An O atom (bonded to 3 In; to 4 In without the defect; 3.94 Å from the defect) at interstitial H (charge -1; as a hydroxyl; nearest metals In at 2.7 Å, In at 2.7 Å, Ga at 2.9 Å, In at 3.0 Å and In at 3.0 Å) in indium gallium oxide (amorphous, 1 In per 1 Ga) was studied in HSE06 on r2SCAN geometries (remark: such values missed their lab check; a learned potential made the glass; metals trap two of the electrons, and in HSE06 such forms are almost never as stable as charge +1; the sign means little, as η is near 1), where its ¹⁷O NMR quadrupolar coupling parameter C_Q equals 3.42 MHz.
Within B2GP-PLYP-D3(BJ)//ωB97X-D3(BJ), the gas-phase dissociative ionization e⁻ + Al(tBu)3 → Al(tBu)2⁺ + tBu + 2 e⁻ (remark: not checked against measurements) is found to have a thermochemical onset at 0 K of 8.58 eV.
Within scalar-relativistic CCSD(T), an isolated Be⁰–Zr⁰ atom pair (collision treated classically, repulsive wall only, lowest state found, as a function of relative translational energy) (remark: not checked against measurements) is found to have a transport cross-section σ$_{tr}$ at E = 100 eV of 2.27 Å², a transport cross-section σ$_{tr}$ at E = 300 eV of 1.21 Å², a transport cross-section σ$_{tr}$ at E = 1000 eV of 0.526 Å² and a transport cross-section σ$_{tr}$ at E = 3000 eV of 0.208 Å².
Within detailed balance with unit sticking on rev-vdW-DF2, HCl adsorbed on Ru/Si-terminated CsCl-type RuSi(110) (remark: this method missed its lab check on binding energies) is found to have a log10 k$_{des}$(200 °C) in s⁻¹ of 11.9, a log10 k$_{des}$(300 °C) in s⁻¹ of 12.2 and a log10 k$_{des}$(400 °C) in s⁻¹ of 12.4.
An O atom (bonded to 2 In, 1 Ga and 1 Zn; to 3 In, 1 Ga and 1 Zn without the defect; 3.96 Å from the defect) at an O vacancy holding one H (charge -1; as H on metal; the missing O was bonded to 1 In, 1 Ga and 2 Zn; nearest metals Ga at 1.7 Å, Zn at 2.0 Å, Zn at 2.4 Å, In at 3.1 Å and Ga at 3.2 Å) in InGaZnO$_{4}$ in the amorphous phase was studied in r2SCAN (remark: not checked against measurements; a learned potential made the glass; it may ionize in a larger cell; metals trap two of the electrons, and in HSE06 such forms are almost never as stable as charge +1; without the cell's charged background, about 0.2 eV higher per unit of positive charge; with the core hole its sign may differ), where its initial-state chemical shift of the O 1s binding energy from its mean in the defect-free film equals -0.31 eV and its O 1s BE shift (initial state only, same atom, defective minus pristine) equals -0.40 eV.
Within r2SCAN, a Mo$_{Si}$ center in hexagonal Ti$_{5}$Si$_{3}$ (space group P6$_{3}$/mcm, #193) is found to have a μ(Mo) of 0.0 Bohr magnetons, an Ω$_{rel}$ of 4.8 Å^3, a d$_{min}$(Mo-Ti) of 2.57 Å and a d$_{min}$(Mo-Si) of 2.78 Å.
gaseous Pt(MeCp)(CH3)3 was studied in ωB97X-D3(BJ), where its electric dipole magnitude equals 1.75 D.
Within rev-vdW-DF2, the surface reaction cyclo[C(CH$_{2}$CH$_{3}$)CH$_{2}$CH$_{2}$CH$_{2}$CH$_{2}$CH](ads) → cyclo[C(CH$_{2}$CH$_{3}$)CH$_{2}$CH$_{2}$CH$_{2}$CHCH](ads) + H(ads) on Ru(10$\bar{1}$1) (remark: this method missed its lab check) is found to have an activation energy from the adsorbed reactant of 0.11 eV and a transition-state level on the energy profile, with the gas-phase reactant as zero of -1.52 eV.
An O atom (of a hydroxyl; neighbours Zn at 1.96 Å (which has 4 O), Zn at 2.03 Å (4 O), In at 2.46 Å (4 O); H at 0.976 Å; 0.98 Å from the defect) at interstitial H (charge -1; as a hydroxyl; nearest metals Zn at 2.3 Å, Zn at 2.4 Å, Zn at 2.4 Å, Zn at 2.5 Å and In at 2.8 Å) in indium zinc oxide (amorphous, 1 In per 5 Zn) was studied in HSE06 on r2SCAN geometries (remark: such values missed their lab check; a learned potential made the glass; it may ionize in a larger cell; metals trap two of the electrons, and in HSE06 such forms are almost never as stable as charge +1), where its ¹⁷O NMR quadrupolar coupling parameter C_Q equals -5.57 MHz and its EFG asymmetry parameter η equals 0.80.
Within optB88-vdW on rev-vdW-DF2 geometries, an ordered monolayer of the phosphonic acid C4H11O3P (R-PO(OH)2 → RPO3H* + ½ H2, R = butyl) on clean TiN(100) (remark: not checked against measurements; a small difference, which magnifies errors) is found to have a grafting energy per additional molecule between grafting densities of 3.20 and 3.74 nm⁻² (negative = favourable) of -3.6 eV and a grafting energy per additional molecule between grafting densities of 3.74 and 4.48 nm⁻² (negative = favourable) of -3.7 eV.
Within scalar-relativistic PBE0, an isolated Ar⁰–Tl⁰ atom pair (lowest-energy state found, with respect to the isolated atoms) (remark: not checked against measurements; lacks spin-orbit coupling, which matters here) is found to have a V(r = 1.6 Å) of 18.53 eV, a V(r = 1.8 Å) of 9.251 eV, a V(r = 2 Å) of 4.671 eV, a V(r = 2.2 Å) of 2.358 eV, a V(r = 2.4 Å) of 1.175 eV and a V(r = 2.6 Å) of 0.570 eV.
Within transition-state theory on optB88-vdW//r2SCAN+rVV10, the reaction Hthd → thd* + H* (by O-H scission, opening one of the surface's Si-N bonds; Hthd = 2,2,6,6-tetramethyl-3,5-heptanedione (enol)) on a-Si$_{3}$N$_{4}$ with 4.3 NH$_{2}$/nm² and 4.3 NH/nm² (in-plane cell area 2.33 nm², pressure of the gas 10 Pa) (remark: r2SCAN+rVV10 missed its lab check on sticking probabilities; its edge-sharing tetrahedra may be unusually reactive; one patch of a glass that a learned potential made; the slab has a lower form; with estimated vibrations) is found to have a log k (base 10, k in s⁻¹) for the surface reaction from the adsorbed state at 250 °C of 6.8.
Within CCSD(T)//ωB97X-D3(BJ), gaseous BCl2(NHMe) (name: dichloro(methylamino)borane) (remark: not checked against measurements) is found to have an adiabatic ionization energy (AIE) of 9.79 eV.
Within r2SCAN+rVV10, an unsupported (111) nanosheet of 2 cation layers taken from the cubic P$\bar{4}$3m polymorph of ZrO$_{2}$ (clean slab) (remark: not checked against measurements; the film left that phase as it relaxed, and what it became depends on the search) is found to have an interlayer spacing between cation layers 1 and 2 (numbered from the surface, averaged over both faces) of 2.852 Å.
the gas-phase reaction SeH(NiPr2) → SeH + NiPr2 was studied in CCSD(T)//PBE0-D3(BJ) (remark: not checked against measurements), where its bond dissociation enthalpy, ΔH_298 equals 193.1 kJ mol⁻¹.
Within r2SCAN-D4//ωB97X-D3(BJ), the dissociation of SnH$_{2}$Cl into SnHCl and H in the gas phase (remark: not checked against measurements) is found to have a bond dissociation energy at 0 K of 1.69 eV.
a (100) superlattice of rutile TiO2 and HfO2 (3 and 1 cation planes in turn, stress-free, space group P2, the ideal rutile cell's axes) was studied in PBEsol (remark: not checked against measurements; the cell is polar, so this may be a frozen ferroelectric's response; undoped rutile TiO2 comes out much too soft), where its ionic polarisation (point-charge model, formal valences) equals 22.2 μC/cm².
Within r2SCAN, substitutional Al on the Cu site in amorphous Cu$_{50}$Ta$_{50}$ (site-averaged) (remark: this method missed its lab check; a learned potential made the glass; only 2 sites gave a value; sites were chosen for an easy hop of the host's atom) is found to have a difference in vacancy-mediated diffusion activation energy from Cu self-diffusion, taken as barrier difference less vacancy binding energy of -0.18 eV.
Within vdW-DF2, tBuNH2 adsorbed on bare cubic TaN(100), distorted (coverage 0.65 per nm², intact) (remark: the same calculation in r2SCAN+rVV10 missed its lab check; the thin slab distorts; the surface is metastable, as it has a lower form) is found to have an adsorption energy, defined as E(adsorbate/surface) − E(surface) − E(free adsorbate) of -1.26 eV.
Within rev-vdW-DF2, CH$_{3}$C(N)NCH(CH)CH$_{2}$ on Al/Co-terminated CoAl(110) is found to have a q$_{Bader}$(ads) of -2.62 e, a work-function difference between the surface with and without the adsorbate, one adsorbate per 0.91 nm² of -1.09 eV and a highest unscaled harmonic adsorbate frequency ω$_{max}$ of 3058 cm⁻¹.
Within HSE06, a Si atom (bonded to 3 Si at 2.32 to 2.35 Å and 1 Sb at 2.60 Å; bonded to the added Sb; 1.9 Å into the Si from the interface) at a Si dangling bond (backed by three Si) with Sb in place of the Si (charge 0; 0.3 Å into the Si from the interface) in a stack of Si(001)–HfO$_{2}$ interface (remark: one small model of the interface) is found to have a silicon partial atomic charge (IAO scheme, ground state) of -0.07 e.
gaseous NHMe (name: methylaminyl radical) was studied in ωB97M-V//ωB97X-D3(BJ) (remark: not checked against measurements), where its AIE (cation rearranges) equals 5.94 eV, its electron affinity (vertical) equals 0.25 eV and its VDE of the anion equals 0.43 eV.
A Ru$_{Hf}$ center in monoclinic HfO$_{2}$ (spin-1/2 center with charge -1 and roughly C1 symmetry) was studied in PBEsol on HSE06 geometries, where its total hafnium spin population equals 0.01 electrons, its total oxygen spin population equals 0.18 electrons and its total ruthenium spin population equals 0.80 electrons.
the gas-phase dissociation SiH2Me2⁺ → SiHMe2 + H⁺ was studied in ωB97M-V//ωB97X-D3(BJ) (remark: not checked against measurements), where its ΔE of dissociation at 0 K equals 7.48 eV.
Within DLPNO-CCSD(T)/CBS//B3LYP-D4 plus ωB97M-V/SMD solvation, neutral aqueous hydrolysis of Ga(OH)$_{2}$(H$_{2}$O)–PH$_{2}$ (a cluster mimicking GaP) at the Ga–P bond (no further explicit waters, etchant at 1 mol/L, hydrolysis) (remark: this method missed its lab check; the metal has fewer neighbors than in many solids, so may react far more easily than its film; the metal may hold too few waters; ωB97M-V's barriers on metals are below measured ones) is found to have an overall free-energy barrier ΔG‡ (25 °C, largest climb from the reactants or any earlier minimum) of 92.4 kJ mol⁻¹ and a per-bond log10 TST rate (rate in s⁻¹) in water alone at T = 25 °C of -3.4.
Within LDA on r2SCAN+rVV10 geometries, an interstitial O at the 180° domain wall on (010) in polar orthorhombic (Pca21) Hf0.5Zr0.5O2 (same tetragonal pattern in both domains, no polar-layer offset, cation species alternating by plane along [001], defect charge -2, site (0, 0, 0.5) of the nonpolar parent cell, wall area per defect 53 Å², wall moving by the shift-inside path (O stays within its cation tetrahedron)) (remark: not checked against measurements; the defect partly reverses its neighbours; the defect changes its form as the wall passes; a layer can be half reversed, so the wall's places are only nominal; the extra O can hold its layer partly reversed; the wall slides freely from some places; uncorrected for its images' field, which can attract the wall) is found to have a maximum cumulative energy rise as the domain wall passes the defect, easier direction of 0.467 eV and an overall energy barrier for the domain wall to pass the defect, harder direction of 0.509 eV.
Within RPBE on rescaled r2SCAN geometries, a free-standing 0.63 nm thick (001) film of IrSi (space group Pnma) (8 atomic layers, both faces Si-terminated and cut 0.89 Å above the next Ir layer) (remark: not checked against measurements) is found to have an E − E$_{bulk}$ per atom at 0 K of 0.547 eV/atom and an excess energy per unit nominal surface area at 0 K of 1.90 J/m^2.
Within rev-vdW-DF2, the surface dissociation step CH$_{2}$OH* + * → CHOH* + H* on Al/Sc-terminated Al$_{3}$Sc(111) is found to have a TS C···H distance (bond cleavage) of 1.66 Å, a magnitude of the TS imaginary frequency with the slab atoms held fixed of 1082 cm⁻¹, a q$_{ads}$(TS), net Bader charge of -1.42 e and a ZPVE correction to the forward barrier height of -0.17 eV.
the gas-phase dissociation WSCl2 → WSCl + Cl was studied in PBE0-D3(BJ)//ωB97X-D3(BJ) (remark: not checked against measurements; a ground state's spin is unsure), where its bond dissociation energy at 0 K equals 4.53 eV.
hexagonal Au$_{2}$La (space group P6/mmm, #191) (r2SCAN-relaxed structure) was studied in HSE06 + Boltzmann transport with a constant mean free path (remark: the same calculation in r2SCAN missed its lab check; the lattice has imaginary phonons at 295 K in one or more functionals), where its ordinary R$_{H}$ (B ∥ a, B → 0, 295 K) equals 0.929 ×10⁻¹⁰ m³/C, its initial slope dρ_H/dB of the ordinary Hall resistivity at 295 K for B ∥ c (negative if electron-like) equals 0.377 ×10⁻¹⁰ m³/C and its direction-averaged initial slope dρ_H/dB of the ordinary Hall resistivity at 295 K (negative if electron-like) equals 0.745 ×10⁻¹⁰ m³/C.
Within r2SCAN+rVV10, SF$_{4}$ adsorbate on a clean NiAl(110) substrate (coverage 1.08 per nm², reacted: split into S (on Al and Ni), 2 × F (on Al and Ni) and 2 × F (on Al), 4 S-F bonds opened) (remark: this method missed its lab check; other products may be lower) is found to have a reactive adsorption energy from the gas (negative if exothermic) of -9.13 eV.
A H$_{i}$ center in wurtzite AlN (space group P6$_{3}$mc, #186) (charge +1, C3v symmetry, local vibrational mode: the only one, mainly a stretch of N-H) was studied in r2SCAN, where its change in harmonic wavenumber upon deuteration at the defect's H site equals -972.4 cm⁻¹, its H/D wavenumber ratio in the harmonic approximation on deuteration of the defect equals 1.375 and its change in harmonic vibrational frequency upon ¹⁵N labeling of one ¹⁴N located 1.01 Å from the H of the defect equals -6.6 cm⁻¹.